| Crystal | Functional | Remark | Film electronic permittivity (out-of-plane) |
|---|---|---|---|
| film of tetragonal ZrO2(101) on fcc Pt(111) | r2SCAN+rVV10 | this method missed its lab check | 5.12 |
| film of rhombohedral AlF3(01-12) on bcc Ta(110) | r2SCAN+rVV10 | this method missed its lab check | 1.98 |